DFT results

NaMg6InO8 [Fm-3m] / r²SCANh / net magnetic moment μ 0.00 μB per atom
ordered Hf₀.₅Zr₀.₅N [P6₃/mmc] / r2SCAN / net magnetic moment μ 0.00 μB per atom
Y₄N₃ (yttrium nitride) [R-3m] / optB86b-vdW / net magnetic moment μ 0.00 μB per atom
vanadium(III) oxide hydroxide (VO(OH)) [R3m] / r²SCAN+rVV10 / net magnetic moment μ 0.00 μB per atom